Task: estimate the optB88-vdW result for ordered Ba0.25Sr0.75PdTe in C2, No. 5 (remark: doubtful: it includes the strain energy of another functional's geometry).
Answer: mixing enthalpy with respect to I41md BaPdTe and I41md SrPdTe 5.191 meV/atom

Task: estimate the r²SCAN result for ordered Ba0.75Sr0.25PdTe in C2, No. 5.
Answer: mixing enthalpy with respect to I41md BaPdTe and I41md SrPdTe 4.787 meV/atom